DFT results

Germanium replacing aluminum neighboring zinc replacing aluminum in alpha-aluminium oxide (charge -1, spin 1/2, about C3 symmetry, nucleus: O with 2 Al at 1.83 Å, 1 Ge at 1.99 Å and 1 Zn at 2.22 Å, 1.99 Å from the atom with the most spin, mean of 3 alike) was studied in r2SCAN on HSE06 geometries (remark: this charge is never the stable one; in a test radical the isotropic part was over 25% off the all-electron value), where its ¹⁷O Fermi contact term equals -58.1 MHz and its anisotropic part b of the ¹⁷O hyperfine interaction (A∥ = a_iso + 2b) equals -9.62 MHz. Chlorine replacing oxygen neighboring the oxygen vacancy in baddeleyite (zirconium oxide) (charge +2, spin 1/2, on the O site with 3 Zr at a mean 2.09 Å and the O site with 3 Zr at a mean 2.09 Å, about C1 symmetry, nucleus: O with 4 Zr at 2.08 to 2.33 Å, 5.63 Å from the atom with the most spin) was studied in DD-PBE0 on HSE06 geometries, where its ¹⁷O Fermi contact term equals -7.72 MHz, its anisotropic part b of the ¹⁷O hyperfine interaction (A∥ = a_iso + 2b) equals -1.10 MHz, its CQ(¹⁷O) equals 0.94 MHz and its spin-up minus spin-down electron count in the atom's Voronoi cell equals 0.008 electrons. Ti on Hf's site next to interstitial F in monoclinic HfO2 (P21/c) (charge -2, spin 1/2, about C1 symmetry, nucleus: O with 1 Ti at 1.99 Å and 2 Hf at 2.01 to 2.02 Å, 1.99 Å from the atom with the most spin) was studied in DD-PBE0 on HSE06 geometries, where its ¹⁷O Fermi contact term equals 4.68 MHz, its anisotropic part b of the ¹⁷O hyperfine interaction (A∥ = a_iso + 2b) equals -2.14 MHz, its CQ(¹⁷O) equals 1.80 MHz and its spin-up minus spin-down electron count in the atom's Voronoi cell equals 0.017 electrons. W on Hf's site in HfZrO4 (Pc) (polar orthorhombic phase, Hf and Zr in alternate (001) planes, charge -2, spin 1, about C1 symmetry, nucleus: O with 1 Hf at 2.03 Å, 2 Zr at 2.08 to 2.81 Å and 1 W at 2.10 Å, 2.1 Å from the atom with the most spin) was studied in r2SCAN on HSE06 geometries (remark: this charge is never the stable one; in a test radical the isotropic part was over 25% off the all-electron value), where its ¹⁷O Fermi contact term equals -1.43 MHz and its anisotropic part b of the ¹⁷O hyperfine interaction (A∥ = a_iso + 2b) equals 2.18 MHz.